Within r2SCAN+rVV10, Mo(CO)6 adsorbed on a full inhibitor layer of acetic acid (bound by AcOH + NH2* → C2H3O2* + NH3; 4.3 per nm²) on a-Si3N4 with an areal density of 4.3 per nm² for NH2 and 4.3 per nm² for NH (1.16 nm² supercell) (remark: not checked against measurements; one patch of a glass that a learned potential made; the slab has a lower form) is found to have an E_ads of the molecule (negative = bound) of -0.62 eV.

aqueous [Co(C3H4N2)(H2O)5]²⁺ (octahedral, quartet, ligand bound by 1 ring N, protonated at ring N; ligand, in any protonation state: imidazole) was studied in B3LYP-D4/C-PCM with no outer waters, where its r(Co–N_ring) equals 2.065 Å, its min. Co–water bond length equals 2.133 Å and its maximum Co–O distance to coordinated water equals 2.155 Å.

Within r2SCAN+rVV10, Si(110), H-capped at every top Si atom, with Cl in place of 2.4 H per nm² (1.25 nm² surface cell) (remark: this method missed its lab check on level shifts) is found to have an E_vac(modified) − E_vac(unmodified), each relative to the potential deep in the slab of 0.47 eV.

Within optB88-vdW//rev-vdW-DF2, the reaction Al(Me-amd)I2* → AlI2* + Me-amd* on Al/Ir-terminated IrAl(110) (Me-amd: N,N'-dimethylacetamidinate) (remark: the same calculation in rev-vdW-DF2 missed its lab check; an adsorbate has partly split; the top lies below the separated reactants or products) is found to have an activation barrier relative to the adsorbed reactant of 0.28 eV.

Within r2SCAN+rVV10, bis(ethylcyclopentadienyl)ruthenium adsorbed on a full inhibitor layer of butylphosphonic acid (bound by BuPO3H2 → PC4H10O3* + ½ H2; 5.6 per nm²) on clean (100)-oriented TiN surface (1.78 nm² supercell) (remark: not checked against measurements; its electronic state is in doubt) is found to have an E_ads of the molecule (negative = bound) of -0.46 eV.

The reaction HF(g) → HF(surface, split or whole) on initially bare bixbyite In2O3(111), after adsorbing 5.1 HF per nm² (1.78 nm² cell) was studied in HSE06//r2SCAN+rVV10 (remark: not checked against measurements; a rebuilt layer, which a real surface needn't reach), where its mean energy of reaction for building up this coverage from zero equals -1.30 eV and its interval-averaged reaction energy (coverage from 3.4/nm² to the current coverage) equals -1.02 eV.

the CH3N(CH3)CH2C(CH3)(O)O + O → CH3N(CH2)CH2C(CH3)(O)O + OH reaction with all species adsorbed on Cu(111) was studied in rev-vdW-DF2 (remark: this method missed its lab check), where its reaction barrier referenced to the separately adsorbed reactants equals 0.99 eV.

the reaction MoHF4* + H* → MoF4* + H2* on Mo(110) was studied in harmonic transition-state theory on RPBE//rev-vdW-DF2 (remark: only an estimate, as no saddle converged), where its log10(kf/s⁻¹) at 200 °C, per site at unit coverages equals -9.1, its log10(kf/s⁻¹) at 300 °C, per site at unit coverages equals -5.3, its log10(kf/s⁻¹) at 400 °C, per site at unit coverages equals -2.7 and its log10 of the site-normalized backward rate constant in s⁻¹ at unit coverages, 300 °C equals -0.9.

Within optB88-vdW//rev-vdW-DF2, dissociation of adsorbed CO into adsorbed C and O atoms on the Al/Ni-terminated NiAl(110) surface (remark: the same calculation in rev-vdW-DF2 missed its lab check) is found to have an activation barrier relative to the adsorbed reactant of 1.53 eV and an ETS − E(gas-phase reactant) of 0.30 eV.

Within r2SCAN+rVV10, pseudomorphic Ir on Ta(100) (2 monolayers) is found to have a work function of 4.81 eV, a d_min(first layer–Ta_sub) of 2.74 Å, a net Bader charge per atom of the first layer of -0.71 e, a size of the outermost atomic layer's Hirshfeld spin moment, per atom of 0.00 μB and a d-band center of the topmost atomic layer (EF = 0) of -2.03 eV.

Within DD-r2SCAN, Sn incorporated on the Si sublattice (Sn_{Si}) in α-quartz silica (total spin moment of 0 μB in the 0 charge state and 1 μB in the -1 charge state) (remark: the same atoms are lower as another defect; such values missed their lab check) is found to have a vertical emission energy for radiative capture of an electron by the defect in charge state 0 of 0.67 eV, a vertical electron photoionization energy of the defect in charge state -1 of 4.85 eV, a vertical emission energy for recombination of a valence band hole with the defect in charge state -1 of 5.73 eV and a Franck-Condon photoionization energy for hole release from charge 0 of 9.91 eV.

Within PBEsol ΔSCF on r2SCAN+rVV10 geometries, an O atom (bonded to C, and to Hf of the surface; O-C 1.27 Å, O-surface Hf 2.19 Å) of intact adsorbed Mo(CO)6 on clean monoclinic HfO2(-111) surface (at a coverage of 0.76/nm²) (remark: its lab check passed, but had no case like this) is found to have an O 1s BE (vs. E_vac of the adsorbate-free surface, one-point calibration to experiment) of 536.50 eV and a binding energy offset of the oxygen 1s photoemission peak from the substrate's own peak of 0.85 eV.

The initial uptake of tricarbonyl(1,3-cyclohexadiene)ruthenium with no inhibitor on uncovered Cu(111) compared with a SiOCH surrogate, methylated amorphous SiO2 carrying 2.8 Si-bound CH3 and 1.4 OH per nm² (10 Pa precursor partial pressure) was studied in transition-state theory on optB88-vdW//r2SCAN+rVV10 (no better than guessing on published processes) (remark: r2SCAN+rVV10 missed its lab check on sticking probabilities; first steps on ideal surfaces, not a film's selectivity; one patch of a glass that a learned potential made; the limits are for a further step that takes 1 s or no time; the slab may have a lower form; this approach missed its lab check on selectivity), where its lower bound on the uptake rate on Cu(111) relative to that on SiOCH at 150 °C, as log10 equals 9.5, its lower bound on the uptake rate on Cu(111) relative to that on SiOCH at 250 °C, as log10 equals 5.8, its lower bound on the uptake rate on Cu(111) relative to that on SiOCH at 350 °C, as log10 equals 3.2, its upper estimate of log10 of the uptake rate on Cu(111) relative to SiOCH at 150 °C equals 13.3, its upper estimate of log10 of the uptake rate on Cu(111) relative to SiOCH at 250 °C equals 12.6 and its upper estimate of log10 of the uptake rate on Cu(111) relative to SiOCH at 350 °C equals 11.4.

Within harmonic transition-state theory on RPBE//rev-vdW-DF2, the reaction Ru(EtCp)(dmpd)* + O* → Ru(dmpd)* + cyclo[C(CH2CH3)(O)CHCHCHCH]* on Ru(0001) precovered with 7.5 O per nm² (1.59 nm² cell, dmpd: 2,4-dimethylpentadienyl) (remark: the path may rise further; only an estimate, as no saddle converged; may be too fast, as any rise to the separated fragments isn't counted) is found to have a log10(kf/s⁻¹) at 200 °C, per site at unit coverages of -12.9, a log10(kf/s⁻¹) at 300 °C, per site at unit coverages of -8.2 and a log10(kf/s⁻¹) at 400 °C, per site at unit coverages of -4.9.

Within optB88-vdW//rev-vdW-DF2, the surface reaction CCC(a) → C2(a) + C(a) over Al-terminated CuAl2(001) (θ phase) (remark: not checked against measurements; the surface itself rearranges) is found to have a reaction energy E_rxn, non-interacting separate adsorbates of 0.09 eV.

Within r2SCAN with HSE06 band edges, interstitial Ta in tetragonal BaTiO3 (space group P4mm) (in the growth that favours it most, with chemical potentials relative to the elements of 0 eV for Ta) (remark: the perfect host is probably unstable at 0 K; a lower state may be missing; the guest may have taken a host atom's site; not checked against measurements) is found to have a defect formation energy at the valence band maximum (q = +4) of -8.40 eV.

An O atom (bonded to 2 Ga and 1 Zn; 3.79 Å from the defect) at an O vacancy (charge 0; the missing O was bonded to 2 In and 1 Ga; nearest metals Ga at 1.1 Å, In at 2.0 Å, In at 3.0 Å, Zn at 3.2 Å and In at 3.6 Å) in amorphous phase of InGaZnO4 (270 K/ps quench) was studied in HSE06 on r2SCAN geometries (remark: such values missed their lab check; a learned potential made the glass; includes a lasting rearrangement of the glass), where its electric quadrupole coupling constant C_Q of the O-17 nucleus equals 5.21 MHz.

Within rev-vdW-DF2 on r2SCAN+rVV10 geometries, one HCl molecule in amorphous organosilicate dielectric (SiCOH) with a CH2 bridge fraction of 0.25 (model composition Si32C16O48H32) (in the limiting constriction of one cell, whose centre lies 2.03 Å from the nearest atom of the undistorted network, shortest contact 1.89 Å for H···O) (remark: not checked against measurements; the glass is a bond-switching model; what the saddle joins is unconfirmed; the barrier is only a lower bound for its path) is found to have a bottleneck energy of the easiest permeation path through the glass, relative to the permeant in vacuum of 0.30 eV and a diffusion barrier (highest point on the lowest-barrier path through the glass, relative to the lowest-energy site) of 0.80 eV.

a single O2 molecule in an interstitial position in amorphous 1:1 Ga-Zn oxide (site: beside a void, form at q = 0: triplet O2, metal bonds: none on either O) was studied in DD-PBE0 (remark: a learned potential made the glass; not checked against measurements, and a related check on crystals missed; one site in one model; includes a lasting rearrangement of the glass), where its (0/2-) CTL below the CBM equals 1.58 eV and its (-/2-) CTL below the CBM equals 1.98 eV.

Within PBEsol, wurtzite-type Ga0.75Sc0.25N with lanthanum substituted on 12.5% of the cation sites (fully relaxed Ga30Sc12La6N48 supercell, one special quasi-random structure) (remark: not checked against measurements) is found to have a static k value perpendicular to the c-axis at fixed strain of 13.51 and a static dielectric constant parallel to c at constant strain, ε∥^S of 17.52.

Within r2SCAN+rVV10, an adatom of Ru on free-standing monolayer 2H-MoS2 (remark: not checked against measurements) is found to have a binding energy of the free neutral atom to the sheet (positive if bound) of 2.85 eV.

Within r2SCAN+rVV10, antipolar Pbca ZrO2 co-doped with 3.12% Gd and 3.12% Ga on the cation sublattice and charge-compensated by 1.56% vacancies on the O sublattice (fully relaxed Zr30GdGaO63 supercell, one special quasi-random structure) is found to have an effective coordination of Gd atoms of 6.9, a mean bond length around Gd of 2.306 Å, an effective coordination of Zr atoms of 6.7, a mean bond length around Zr of 2.146 Å, an effective coordination of Ga atoms of 4.9 and a mean bond length around Ga of 1.966 Å.

Within PBEsol, planar-constrained hexagonal h-AlN with 16.7% of the cations replaced by Ca and 16.7% by Ti (fully relaxed Al32Ca8Ti8N48 supercell, one special quasi-random structure) (remark: not checked against measurements) is found to have an energy relative to the wurtzite phase of 126.2 meV per formula unit.

fluorite-type AuGa2 was studied in RPBE, where its unit-cell edge length a equals 6.2821 Å. Measurements on it find a = 6.075 Å (fluorite type).